Calculated properties

1. Co6Si2B (#189), (11-20) surface plane, terminated by Co over 2 Co: r2SCAN work function 4.57 eV